First-principles data

| compound | system | method | avg. NN distance r_NN [Å] | distance between the top and bottom atomic planes of the slab [Å] | closest atom–atom distance [Å] |
|---|---|---|---|---|---|
| rhombohedral GeTe(11-20) | 16.9 Å thin film | GGA-PBE | 2.806 | 15.07 | 2.778 |